First-principles data

crystal, method, remark, result
P213 CoSi(100) on P-4m2 InGaAs2(100) [zincblende (110)], r2SCAN+rVV10 with HSE06 band edges, this method failed a lab check: a barrier's change between two metals on one substrate, Schottky barrier Φ_n -0.0254 eV; Schottky barrier Φ_p 0.584 eV
ScAl3N4(010) [wurtzite (11-20)] with a CuAl2(211) overlayer, r2SCAN+rVV10 with HSE06 band edges, this method failed a lab check: a barrier's change between two metals on one substrate, Schottky barrier Φ_n 2.04 eV; Schottky barrier Φ_p 3.00 eV
Fe(110)/rutile-type GeO2(100) stack, r2SCAN+rVV10 with HSE06 band edges, -, Schottky barrier Φ_n 0.438 eV
GaP(110) covered by Fe3Si, r2SCAN with HSE06 band edges, this method failed a lab check: a barrier's change between two contacts on one III–V crystal; this method failed a lab check: a barrier's change between two nitrides or other such compounds on Si or Ge, Schottky barrier Φ_n 0.981 eV; Schottky barrier Φ_p 1.25 eV
t-ZrO2(101) with a Hf(0001) overlayer, r2SCAN+rVV10 with HSE06 band edges, this method failed a lab check: a barrier's change between two metals on one substrate, Schottky barrier Φ_n 1.03 eV; Schottky barrier Φ_p 4.66 eV
MgMoN2(10-12) with a K(110) overlayer, r2SCAN+rVV10 with HSE06 band edges, this method failed a lab check: a barrier's change between two metals on one substrate, Schottky barrier Φ_n 1.17 eV; Schottky barrier Φ_p 0.114 eV
Pm-3n W(100) on I4/mmm Ca2ZnN2(001), r2SCAN+rVV10 with HSE06 band edges, this method failed a lab check: a barrier's change between two metals on one substrate, Schottky barrier Φ_n 0.500 eV; Schottky barrier Φ_p 1.10 eV
CdTe(100) with a NbP(001) overlayer, r2SCAN+rVV10 with HSE06 band edges, this method failed a lab check: a barrier's change between two metals on one substrate, Schottky barrier Φ_n 0.120 eV; Schottky barrier Φ_p 1.17 eV
RbLuO2(0001) with a HfRu(110) overlayer, r2SCAN+rVV10 with HSE06 band edges, this method failed a lab check: a barrier's change between two metals on one substrate, Schottky barrier Φ_n 4.42 eV; Schottky barrier Φ_p 0.745 eV
I4/mcm Mo5Si3(110) on I222 Ag2BaSnS4(001), r2SCAN+rVV10 with HSE06 band edges, this method failed a lab check: a barrier's change between two metals on one substrate, Schottky barrier Φ_n 0.866 eV; Schottky barrier Φ_p 0.454 eV
Fm-3m Rh(110) on R-3 TiNb3O6(10-11), r2SCAN+rVV10 with HSE06 band edges, this method failed a lab check: a barrier's change between two metals on one substrate, Schottky barrier Φ_n 0.906 eV; Schottky barrier Φ_p 0.443 eV
Na(110) on SrO(001) (rock salt structure), r2SCAN+rVV10 with HSE06 band edges, -, Schottky barrier Φ_n 1.19 eV
cubic SrZrO3(100) with a Cu15Si4(100) overlayer, r2SCAN+rVV10 with HSE06 band edges, this method failed a lab check: a barrier's change between two metals on one substrate, Schottky barrier Φ_n 1.15 eV; Schottky barrier Φ_p 3.70 eV
CuInS2(101) with a Sn(110) overlayer, r2SCAN+rVV10 with HSE06 band edges, this method failed a lab check: a barrier's change between two metals on one substrate, Schottky barrier Φ_n 0.433 eV; Schottky barrier Φ_p 0.756 eV
Ba2Bi2O5(011) with a PtSe2(0001) overlayer, r2SCAN+rVV10 with HSE06 band edges, this method failed a lab check: a barrier's change between two metals on one substrate, Schottky barrier Φ_n 2.22 eV; Schottky barrier Φ_p 0.507 eV
PtP2(100) with a LaS(100) overlayer, r2SCAN+rVV10 with HSE06 band edges, this method failed a lab check: a barrier's change between two metals on one substrate, Schottky barrier Φ_n 1.32 eV; Schottky barrier Φ_p 0.440 eV